## ScFePd6 in P4/mmm
r²SCAN results
Sc 3d orbital occupancy per atom: 1.7
DOS-weighted average of E − EF over occupied Sc 3d states: -2.61 eV
Fe 3d orbital occupancy per atom: 6.3
DOS-weighted average of E − EF over occupied Fe 3d states: -4.05 eV
Pd 4d orbital occupancy per atom: 9.3
DOS-weighted average of E − EF over occupied Pd 4d states: -2.81 eV

## rhombohedral NaLuS2 in No. 166
r²SCAN results
Lu 5d orbital occupancy per atom: 1.9
Lu 4f orbital occupancy per atom: 14
occupied Lu 4f band centre relative to the VBM: -3.63 eV
S 3p orbital occupancy per atom: 4.9
occupied S 3p band centre relative to the VBM: -1.80 eV

## orthorhombic TmCuS2 in No. 62
r²SCAN results
Tm 5d orbital occupancy per atom: 1.9
Cu 3d orbital occupancy per atom: 9.7
occupied Cu 3d band centre relative to the VBM: -1.85 eV
S 3p orbital occupancy per atom: 4.8
occupied S 3p band centre relative to the VBM: -3.33 eV

## tetragonal Li4AgGaAl2 in No. 115
r²SCAN results
Ag 4d orbital occupancy per atom: 9.8
DOS-weighted average of E − EF over occupied Ag 4d states: -5.40 eV
Ga 4s orbital occupancy per atom: 1.1
DOS-weighted average of E − EF over occupied Ga 4s states: -6.67 eV
Ga 4p orbital occupancy per atom: 2.8
DOS-weighted average of E − EF over occupied Ga 4p states: -2.75 eV

## orthorhombic Ta3VMo8 in No. 71
r²SCAN results
Ta 5d orbital occupancy per atom: 3.9
DOS-weighted average of E − EF over occupied Ta 5d states: -2.44 eV
V 3d orbital occupancy per atom: 3.8
DOS-weighted average of E − EF over occupied V 3d states: -1.71 eV
Mo 4d orbital occupancy per atom: 5.2
DOS-weighted average of E − EF over occupied Mo 4d states: -2.46 eV

## monoclinic Bi2GaAlO6 in No. 14
r²SCAN results
Bi 6s orbital occupancy per atom: 1.8
occupied Bi 6s band centre relative to the VBM: -8.47 eV
Bi 6p orbital occupancy per atom: 1.2
occupied Bi 6p band centre relative to the VBM: -4.13 eV
Ga 4s orbital occupancy per atom: 0.5
occupied Ga 4s band centre relative to the VBM: -6.88 eV

## monoclinic BaOsO4Br in No. 12
r2SCAN+rVV10 results
Ba 5p orbital occupancy per atom: 5.9
occupied Ba 5p band centre relative to the VBM: -12.16 eV
Os 5d orbital occupancy per atom: 4.8
occupied Os 5d band centre relative to the VBM: -7.13 eV
O 2p orbital occupancy per atom: 4.7
occupied O 2p band centre relative to the VBM: -4.70 eV

## monoclinic C13H11N3O7 in No. 4
r2SCAN+rVV10 results
C 2p orbital occupancy per atom: 2.6
occupied C 2p band centre relative to the VBM: -4.97 eV
H 1s orbital occupancy per atom: 0.6
occupied H 1s band centre relative to the VBM: -6.35 eV
O 2p orbital occupancy per atom: 4.5
occupied O 2p band centre relative to the VBM: -3.76 eV